Relaxed structures from a DFT study of these cases:
- interstitial F in Au (Fm-3m)
- a neutral Au vacancy in Au (Fm-3m)
- F trapped at a vacancy in Au (Fm-3m)
- F migration by the interstitial mechanism in Au (Fm-3m)

They can include metastable forms, forms that only their symmetry keeps from distorting, and reference structures, such as a clean host or a free molecule. Many lattices were held, and may come from another functional. Learned potentials proposed many of the starting structures, and made any amorphous part.

A supercell (108 Au and 1 F atoms), relaxed in r2SCAN:
109
Lattice="0 -12.3806 0 -12.3806 0 0 0 0 -12.3806" pbc="T T T"
Au -12.361 -12.361 -12.362
Au -10.305 -10.306 -12.363
Au -2.079 -10.332 -12.379
Au -8.265 -8.265 -12.363
Au -4.111 -8.24 -12.379
Au -6.209 -6.21 -12.362
Au -7.978 -10.591 -10.585
Au -10.59 -7.981 -10.591
Au -10.305 -12.365 -10.307
Au -2.078 -12.379 -10.332
Au -12.362 -10.306 -10.306
Au -4.132 -10.316 -10.316
Au -6.206 -8.265 -10.306
Au -2.055 -8.256 -10.316
Au -8.264 -6.206 -10.308
Au -4.111 -6.193 -10.332
Au -0.115 -6.076 -10.306
Au -10.316 -4.134 -10.317
Au -6.192 -4.112 -10.332
Au -2.091 -4.1 -10.327
Au -12.379 -2.079 -10.332
Au -8.255 -2.058 -10.316
Au -4.098 -2.093 -10.327
Au -6.072 -0.118 -10.306
F -9.288 -9.286 -9.286
Au -8.263 -12.367 -8.264
Au -6.205 -10.306 -8.263
Au -2.055 -10.316 -8.255
Au -12.361 -8.266 -8.265
Au -4.132 -8.255 -8.255
Au -10.307 -6.206 -8.266
Au -6.074 -6.075 -8.265
Au -8.255 -4.134 -8.255
Au -10.316 -2.058 -8.255
Au -0.116 -0.117 -8.266
Au -4.11 -12.379 -8.239
Au -2.078 -6.193 -8.239
Au -4.099 -4.1 -8.245
Au 0.001 -4.112 -8.24
Au -6.191 -2.08 -8.239
Au -2.092 -2.091 -8.245
Au -10.587 -10.595 -7.982
Au -7.982 -7.979 -7.983
Au -6.208 -12.362 -6.209
Au -8.264 -10.307 -6.208
Au -4.111 -10.331 -6.192
Au -10.305 -8.266 -6.207
Au -2.078 -8.24 -6.192
Au -12.361 -6.21 -6.209
Au -4.106 -6.172 -6.171
Au -10.332 -4.112 -6.192
Au -6.171 -4.107 -6.171
Au -2.055 -4.135 -6.181
Au -8.239 -2.08 -6.192
Au -4.135 -2.055 -6.181
Au -0.02 -2.085 -6.171
Au -2.083 -0.019 -6.171
Au -0.112 -10.306 -6.077
Au -6.077 -8.265 -6.077
Au -8.265 -6.075 -6.074
Au -10.306 -0.117 -6.074
Au -8.239 -12.379 -4.111
Au -10.315 -10.316 -4.133
Au -6.192 -10.331 -4.112
Au -2.09 -10.326 -4.101
Au -8.255 -8.256 -4.133
Au -12.379 -8.24 -4.111
Au -4.101 -8.245 -4.101
Au -10.332 -6.193 -4.112
Au -6.171 -6.172 -4.106
Au -2.055 -6.182 -4.135
Au -8.245 -4.1 -4.1
Au -4.12 -4.121 -4.12
Au -0.009 -4.136 -4.135
Au -10.327 -2.092 -4.1
Au -6.181 -2.055 -4.135
Au -2.071 -2.07 -4.12
Au -4.135 -0.009 -4.135
Au -0.02 -0.019 -4.106
Au -10.331 -12.379 -2.079
Au -12.378 -10.332 -2.079
Au -8.255 -10.316 -2.056
Au -4.101 -10.326 -2.091
Au -10.315 -8.256 -2.057
Au -6.192 -8.24 -2.079
Au -2.091 -8.245 -2.091
Au -8.239 -6.193 -2.079
Au -4.135 -6.182 -2.056
Au -0.02 -6.172 -2.084
Au -10.327 -4.101 -2.091
Au -6.182 -4.135 -2.056
Au -2.071 -4.12 -2.07
Au -8.245 -2.09 -2.091
Au -4.121 -2.07 -2.07
Au -0.009 -2.055 -2.055
Au -6.171 -0.019 -2.083
Au -2.055 -0.009 -2.056
Au -6.076 -10.306 -0.113
Au -0.115 -8.267 -0.116
Au -10.306 -6.077 -0.116
Au -8.265 -0.114 -0.114
Au -2.084 -6.172 -0.02
Au -8.24 -4.112 0.001
Au -4.135 -4.136 -0.009
Au -0.019 -4.107 -0.02
Au -10.331 -2.079 0.001
Au -6.171 -2.085 -0.02
Au -2.055 -2.055 -0.009
Au -4.106 -0.019 -0.02

A supercell (107 Au and 1 F atoms), relaxed in r2SCAN:
108
Lattice="0 -12.3806 0 -12.3806 0 0 0 0 -12.3806" pbc="T T T"
Au -2.041 -2.045 -12.378
F -0.015 -0.027 -12.378
Au -8.264 -10.322 -10.322
Au -4.115 -10.323 -10.322
Au -0.002 -10.344 -10.344
Au -10.323 -8.265 -10.322
Au -6.19 -8.257 -10.317
Au -2.057 -8.265 -10.323
Au -8.257 -6.191 -10.317
Au -4.123 -6.191 -10.317
Au 0 -6.191 -10.322
Au -10.321 -4.117 -10.323
Au -6.191 -4.125 -10.317
Au -2.059 -4.118 -10.322
Au -8.263 -2.06 -10.322
Au -4.117 -2.06 -10.321
Au -12.379 -2.044 -10.338
Au -10.338 -0.001 -10.338
Au -6.191 0 -10.321
Au -2.041 -0.002 -10.341
Au -10.323 -10.322 -8.265
Au -6.19 -10.317 -8.257
Au -2.058 -10.323 -8.265
Au -8.255 -8.256 -8.255
Au -4.125 -8.256 -8.255
Au -10.317 -6.191 -8.257
Au -6.191 -6.191 -8.255
Au -2.064 -6.192 -8.258
Au -8.255 -4.127 -8.255
Au -4.126 -4.127 -8.255
Au -10.322 -2.059 -8.263
Au -6.19 -2.065 -8.257
Au -2.058 -2.059 -8.265
Au 0 0 -8.274
Au 0 -8.249 -8.249
Au 0 -4.133 -8.248
Au -8.247 0 -8.247
Au -4.132 0 -8.249
Au -8.257 -10.317 -6.191
Au -4.123 -10.317 -6.191
Au 0 -10.322 -6.19
Au -10.317 -8.258 -6.191
Au -6.191 -8.255 -6.191
Au -2.064 -8.258 -6.191
Au -8.255 -6.191 -6.19
Au -4.125 -6.191 -6.191
Au -0.001 -6.191 -6.191
Au -10.316 -4.125 -6.191
Au -6.19 -4.127 -6.19
Au -2.064 -4.124 -6.191
Au -8.256 -2.064 -6.19
Au -4.123 -2.064 -6.19
Au 0 -2.06 -6.191
Au -10.321 0 -6.191
Au -6.189 -0.001 -6.19
Au -2.059 0 -6.191
Au -10.322 -10.322 -4.116
Au -6.191 -10.317 -4.124
Au -2.058 -10.322 -4.116
Au -8.255 -8.256 -4.126
Au -4.126 -8.255 -4.126
Au 0 -8.249 -4.132
Au -10.317 -6.192 -4.124
Au -6.19 -6.191 -4.126
Au -2.064 -6.191 -4.124
Au -8.255 -4.127 -4.126
Au -4.125 -4.126 -4.126
Au 0 -4.133 -4.133
Au -10.321 -2.06 -4.118
Au -6.19 -2.065 -4.124
Au -2.058 -2.058 -4.117
Au -8.247 0 -4.133
Au -4.131 -0.001 -4.133
Au -0.001 -0.001 -4.108
Au -8.264 -10.323 -2.059
Au -4.117 -10.323 -2.061
Au -10.323 -8.265 -2.058
Au -6.19 -8.257 -2.064
Au -2.057 -8.265 -2.059
Au -8.257 -6.191 -2.064
Au -4.123 -6.191 -2.064
Au 0 -6.191 -2.06
Au -10.322 -4.117 -2.059
Au -6.19 -4.124 -2.064
Au -2.058 -4.117 -2.059
Au -8.264 -2.059 -2.059
Au -4.116 -2.059 -2.058
Au -6.19 0 -2.059
Au 0.001 -10.345 -2.038
Au -12.379 -2.042 -2.044
Au -10.339 -0.002 -2.043
Au -2.041 0 -2.04
Au -8.274 -12.379 -0.001
Au -10.339 -10.341 0
Au -6.189 -10.321 0
Au -2.043 -10.339 -0.002
Au 0 -8.276 0
Au -8.246 -8.247 -0.001
Au -4.132 -8.247 0
Au -10.321 -6.192 0
Au -6.19 -6.19 -0.001
Au -2.058 -6.191 0
Au -12.379 -4.108 -0.001
Au -8.249 -4.133 -0.001
Au -4.132 -4.133 0
Au -6.191 -2.059 0
Au -10.338 -2.039 0
Au -4.109 -0.002 0.001
